PBEsol+DMFT gives Hf8NiCo3 (P4/mmm) (+2.25% biaxial strain in the (001) plane) a maximum long-time d-shell magnetic moment in the paramagnetic phase of 0.607 Bohr magnetons, a maximum instantaneous local moment of a d shell of 1.518 Bohr magnetons and a QP mass enhancement of 1.565.
r²SCAN gives Ga8P7Sb (I-42m) (-1.6% biaxial strain in the (001) plane) a V/N of 21 Å^3/atom.
r2SCAN-L predicts that ZnS2C2Se6F6 (R-3) (at 8 GPa) has a DOS within ~0.4 eV of EF of 0.119 states/eV per atom.
GW (G0W0@PBEsol) gives M-carbon (C) (C2/m) a theoretical minimum direct band gap of 5.890 eV. Experimentally, C (diamond, Fd-3m) has a smallest direct gap of 7.02 eV (single crystal, 295 K, type IIb, optical).
SevenNet-l3i5 (machine-learned potential) predicts that LaCuAg3Si2 (Amm2) has a V/N of 19 Å^3/atom.
SCAN predicts that WTiIr2O8 (Cmm2) (remark: doubtful: it includes the strain energy of another functional's geometry) has a ΔHf of -1.9 eV/atom.
r²SCAN predicts that Mn3ZnSeTe3 (P3m1) has a ΔHf of -0.6 eV/atom.
r²SCAN gives TiMo3 (Immm) a theoretical density of 8.944 g/cm^3, a mean nearest-neighbour distance of 2.686 Å, a unit-cell parameter a of 3.149 Å, a b of 4.456 Å, a lattice constant c of 17.77 Å and an average of the 8 shortest interatomic distances from the Ti site of 2.739 Å.